Calculated properties

Compound & Space group & System & Theory & Remark & Migration barrier for diffusion in three dimensions (without zero-point energy) [eV] & Migration barrier for diffusion in three dimensions (with zero-point energy from r2SCAN) [eV] \\
\hline
tantalum nitride (Ta$_4$N$_5$) & #87 & F diffusing interstitially, pathway passes through substitutional F on the N site, with the N atom kicked out & r2SCAN+rVV10 on rescaled r2SCAN geometries & not checked against measurements; the barrier for three-dimensional diffusion is at rougher settings; one hop wasn't confirmed by a DFT saddle, so a barrier may be higher & 3.68 & 3.68 \\
zirconium silicide (ZrSi$_2$) & #63 & Ar diffusing interstitially, in its equilibrium configuration Ar kicks out a host Si atom and occupies its site & r2SCAN+rVV10 on rescaled r2SCAN geometries & not checked against measurements; the small cell strains the saddle, raising its energy; reaching this path from the most stable site may cost more & 3.78 & 3.78 \\
TaN & P-62m & S migration by the interstitial mechanism, at rest S takes a site of N and pushes that atom out & RPBE on rescaled r2SCAN geometries & not checked against measurements; the small cell strains the interstitial, raising its energy; the small cell strains the saddle, raising its energy; a lower path may have been missed & 4.84 & 4.82 \\
intermetallic Ni$_2$Al$_3$ & #164 & He diffusing interstitially & r2SCAN+rVV10 on rescaled r2SCAN geometries & not checked against measurements & 3.99 & 3.96 \\
tantalum carbide (TaC) & #225 & Br diffusing interstitially, in its equilibrium configuration Br kicks out a host C atom and occupies its site & RPBE on rescaled r2SCAN geometries & not checked against measurements; the small cell strains the interstitial, raising its energy; the small cell strains the saddle, raising its energy; a lower path may have been missed & 4.25 & 4.25 \\
palladium silicide (Pd$_2$Si) & #189 & He diffusing interstitially & RPBE on rescaled r2SCAN geometries & not checked against measurements & 1.98 & 1.97 \\
ZrB2 & P6/mmm & Cl migration by the interstitial mechanism & PBEsol on rescaled r2SCAN geometries & not checked against measurements & 1.02 & 0.99 \\
Au & #225 & C diffusing interstitially & r2SCAN+rVV10 on rescaled r2SCAN geometries & the same calculation in r2SCAN missed its lab check on diffusivities & 0.56 & 0.53 \\
intermetallic PtAl$_2$ & #225 & Cl diffusing interstitially, in its equilibrium configuration Cl kicks out a host Pt atom and occupies its site & r2SCAN+rVV10 on rescaled r2SCAN geometries & not checked against measurements; the lowest interstitial has a host atom off its site, which may take a high barrier to reach; in the undisturbed crystal it would dissolve less, bind to vacancies much more strongly and perhaps move faster; an unconverged hop may be higher; reaching this path from the most stable site may cost more & 2.33 & 2.34 \\
molybdenum nitride (MoN) & #62 & B diffusing interstitially, in its equilibrium configuration B kicks out a host N atom and occupies its site & RPBE on rescaled r2SCAN geometries & not checked against measurements & 2.37 & 2.34 \\
TiSi2 & Cmcm & N migration by the interstitial mechanism & PBEsol on rescaled r2SCAN geometries & not checked against measurements; an unconverged hop may be higher & 1.48 & 1.45 \\
nickel silicide (NiSi$_2$) & #225 & N diffusing interstitially & PBEsol on rescaled r2SCAN geometries & not checked against measurements & 0.31 & 0.28 \\